AgSbHF5 (I4mm); DFT-r2SCAN (remark: doubtful: the cell and its end members may not have kept one structure); excess enthalpy over a mechanical mixture of Fm-3m AgSbF6 and Fm-3m AgSbH6: -37.07 meV/atom